Formula  Symmetry  Functional  Result
LuCu$_{3}$BeS$_{4}$  Cc  DFT (r2SCAN)  net spin moment 0.00 μ_B/atom
BaTe$_{2}$  Pa$\bar{3}$  DFT-PBE  calculated electronic band gap 1.55 eV
TlCu$_{2}$VO$_{4}$  P$\bar{4}$2$_{1}$c  DFT (r2SCAN)  mean atomic volume 16.0 A^3/atom
CsHgI  P6$_{3}$/mmc  DFT-PBE  mean atomic volume 50.7 A^3/atom